When an F atom (in F3Si; bonded to Si; one of 2 alike) of reacted SiF4 (split into F3Si (on Hf and O) and F (on Hf)) on fluorinated m-HfO$_2$(001) with 7.6 bridging F/nm² (coverage 0.95 per nm²) is calculated with PBEsol ΔSCF on r²SCAN+rVV10 geometries (remark: its lab check passed, but had no case like this; one of several forms of this termination; the surface is metastable, as it has a lower form; other products may be lower), the F 1s binding energy (referenced to the vacuum level of the adsorbate-free surface, calibrated to one measured line) is 693.18 eV.